DFT results

## Cs6Mg5RuBr18 in P-31m
r2SCAN+rVV10 results
formation enthalpy: -1.8 eV/atom

## monoclinic AlV2O4 in P2/m
r²SCAN results
formation enthalpy: -2.6 eV/atom

## cubic VIn15P16 in I-43m
r2SCAN+rVV10 results
formation enthalpy: -0.3 eV/atom

## Rb2MgO2 in Ibam
r2SCAN+rVV10 results
formation enthalpy: -1.9 eV/atom

## trigonal ScIn2TaO6 in P312
r²SCAN results
formation enthalpy: -2.6 eV/atom

## cubic BN in F-43m
r2SCAN+rVV10 results
formation enthalpy: -1.4 eV/atom
experiment: formation enthalpy -266.1 kJ/mol (cubic (c-BN), 298 K)

## monoclinic ordered MgSe0.5S1.5 in P21
r2SCAN+rVV10 results
formation enthalpy: -1.1 eV/atom

## trigonal Pt3Ag2Au4 in P-3m1
r2SCAN+rVV10 results
formation enthalpy: 0.0 eV/atom

## CuV2O5 in P-1
r²SCAN results
formation enthalpy: -2.2 eV/atom

## orthorhombic K2ZnSi in Cmcm
r²SCAN results
formation enthalpy: -0.1 eV/atom

## BiRhTi4Sn14O40 in P-1
r2SCANh results
formation enthalpy: -2.0 eV/atom

## tetragonal Li2BaHfS4 in I-42m
r2SCAN+rVV10 results
formation enthalpy: -1.8 eV/atom

## TlZn8Te6Se3 in P1, no spin
r2SCAN+rVV10 results
formation enthalpy: -0.5 eV/atom

## orthorhombic ordered Ga0.25Al0.75N in Pmn21
r²SCAN results
formation enthalpy: -1.4 eV/atom

## tetragonal Ba2Gd2Co6Si6I in I4/mmm
r²SCAN results
formation enthalpy: -0.7 eV/atom

## Sc4Si3 in I-43d
r2SCAN+rVV10 results
formation enthalpy: -0.8 eV/atom

## orthorhombic BiInF6 in Pmc21
r2SCAN+rVV10 results
formation enthalpy: -2.7 eV/atom

## PdCu2Be3 in P-3m1
r2SCAN+rVV10 results
formation enthalpy: -0.2 eV/atom

## tetragonal CsBS4 in P4/ncc
r2SCAN+rVV10 results
formation enthalpy: -0.7 eV/atom

## Ba5Hf2S11 in P-1
r²SCAN results
formation enthalpy: -2.0 eV/atom

## orthorhombic BaYSnP3 in Cmcm
r²SCAN results
formation enthalpy: -1.0 eV/atom

## Ca16Pt7 in Fm-3m
r²SCAN results
formation enthalpy: -0.7 eV/atom

## hexagonal Zr2Nb2C3As in P63/mmc
GGA-PBEsol results
formation enthalpy: -0.8 eV/atom

## trigonal Mo3N3H in P-3m1
r²SCAN results
formation enthalpy: -0.4 eV/atom